Relaxed structures from a DFT study of these cases:
- In in place of one Sc atom in the top plane of the Sc-terminated ScSi(010) surface; axes c < a < b
- In in place of one Sc atom 2.6 Å below the Sc-terminated ScSi(010) surface; axes c < a < b
- In in place of one Sc atom 4.8 Å below the Sc-terminated ScSi(010) surface; axes c < a < b

They can include metastable forms, forms that only their symmetry keeps from distorting, and reference structures, such as a clean host or a free molecule. Many lattices were held, and may come from another functional. Learned potentials proposed many of the starting structures, and made any amorphous part.

A slab (1 In, 23 Sc and 24 Si atoms), relaxed in rev-vdW-DF2 with the first 16 atoms held:
48
Lattice="7.9506 0 0 -3.9753 7.3165 0 0 0 26.1" pbc="T T F"
Sc 1.988 2.744 5.5
Sc 5.963 2.744 5.5
Sc -1.988 6.402 5.5
Sc 1.988 6.402 5.5
Si 0 0.915 6.062
Si 3.975 0.915 6.062
Si 0 4.573 6.062
Si 3.975 4.573 6.062
Si 0 2.744 7.682
Si 3.975 2.744 7.682
Si 0 6.402 7.682
Si 3.975 6.402 7.682
Sc 1.988 0.915 8.244
Sc 5.963 0.915 8.244
Sc -1.988 4.573 8.244
Sc 1.988 4.573 8.244
Sc -0.001 2.743 10.431
Sc 3.973 2.743 10.431
Sc -0.002 6.401 10.431
Sc 3.974 6.401 10.431
Si 1.986 0.914 11.006
Si 5.961 0.914 10.994
Si -1.99 4.572 10.998
Si 1.986 4.571 10.998
Si 1.986 2.742 12.619
Si 5.961 2.743 12.6
Si -1.989 6.402 12.62
Si 1.985 6.401 12.601
Sc -0.003 0.914 13.192
Sc 3.974 0.914 13.192
Sc -0.002 4.572 13.172
Sc 3.973 4.572 13.172
Sc 5.96 2.739 15.343
Sc 1.985 6.406 15.343
Sc 1.985 2.714 15.404
Sc -1.991 6.432 15.404
Si -0.016 0.915 15.949
Si 3.984 0.914 15.95
Si -0.003 4.573 15.895
Si 3.972 4.573 15.895
Si -0.015 2.763 17.549
Si 3.985 2.763 17.549
Si 3.961 6.383 17.55
Si 0.01 6.383 17.55
Sc 5.96 0.915 18.032
Sc -1.99 4.573 18.006
Sc 1.985 4.573 18.006
In 1.987 0.916 18.822

A slab (1 In, 23 Sc and 24 Si atoms), relaxed in rev-vdW-DF2 with the first 16 atoms held:
48
Lattice="7.9506 0 0 -3.9753 7.3165 0 0 0 26.1" pbc="T T F"
Sc 1.988 2.744 5.5
Sc 5.963 2.744 5.5
Sc -1.988 6.402 5.5
Sc 1.988 6.402 5.5
Si 0 0.915 6.062
Si 3.975 0.915 6.062
Si 0 4.573 6.062
Si 3.975 4.573 6.062
Si 0 2.744 7.682
Si 3.975 2.744 7.682
Si 0 6.402 7.682
Si 3.975 6.402 7.682
Sc 1.988 0.915 8.244
Sc 5.963 0.915 8.244
Sc -1.988 4.573 8.244
Sc 1.988 4.573 8.244
Sc -0.008 2.744 10.427
Sc 3.98 2.744 10.427
Sc -0.002 6.403 10.443
Sc 3.974 6.402 10.443
Si 1.986 0.877 10.971
Si 5.961 0.917 11.01
Si -1.989 4.571 11.009
Si 1.986 4.612 10.97
Si 1.986 2.744 12.439
Si 5.961 2.745 12.621
Si -1.989 6.406 12.634
Si 1.986 6.398 12.634
Sc 0.001 0.925 13.202
Sc 3.971 0.925 13.202
Sc 0.001 4.564 13.202
Sc 3.971 4.563 13.202
In 1.982 2.743 15.136
Sc 5.96 2.744 15.376
Sc -1.99 6.428 15.389
Sc 1.985 6.377 15.389
Si -0.053 0.899 15.982
Si 4.023 0.899 15.981
Si -0.053 4.589 15.982
Si 4.023 4.59 15.982
Si -0.046 2.744 17.696
Si 4.016 2.744 17.693
Si -0.003 6.403 17.657
Si 3.973 6.403 17.658
Sc 1.985 0.981 17.93
Sc 1.985 4.507 17.929
Sc 5.96 0.905 18.065
Sc -1.991 4.583 18.065

A slab (1 In, 23 Sc and 24 Si atoms), relaxed in rev-vdW-DF2 with the first 16 atoms held:
48
Lattice="7.9506 0 0 -3.9753 7.3165 0 0 0 26.1" pbc="T T F"
Sc 1.988 2.744 5.5
Sc 5.963 2.744 5.5
Sc -1.988 6.402 5.5
Sc 1.988 6.402 5.5
Si 0 0.915 6.062
Si 3.975 0.915 6.062
Si 0 4.573 6.062
Si 3.975 4.573 6.062
Si 0 2.744 7.682
Si 3.975 2.744 7.682
Si 0 6.402 7.682
Si 3.975 6.402 7.682
Sc 1.988 0.915 8.244
Sc 5.963 0.915 8.244
Sc -1.988 4.573 8.244
Sc 1.988 4.573 8.244
Sc 3.973 2.742 10.418
Sc 3.973 6.401 10.418
Sc -0.002 2.791 10.467
Sc -0.002 6.352 10.467
Si 1.985 0.913 10.982
Si 5.961 0.913 10.982
Si -2.028 4.571 10.956
Si 2.024 4.571 10.956
Si 2.034 2.723 12.583
Si 5.91 2.723 12.583
Si -2.04 6.419 12.583
Si 2.034 6.42 12.583
Sc -0.003 0.945 13.188
Sc 3.972 0.881 13.188
Sc 3.972 4.571 13.199
In -0.004 4.571 13.396
Sc 1.974 2.753 15.372
Sc 5.968 2.752 15.372
Sc -1.983 6.394 15.372
Sc 1.974 6.394 15.372
Si -0.005 0.922 15.925
Si 3.971 0.907 15.925
Si 3.971 4.574 15.924
Si -0.004 4.574 16.121
Si 3.971 2.743 17.604
Si 3.971 6.404 17.605
Si -0.004 2.711 17.669
Si -0.004 6.437 17.671
Sc 1.983 0.915 18
Sc 5.959 0.915 18
Sc -2.013 4.573 18.014
Sc 2.005 4.573 18.014
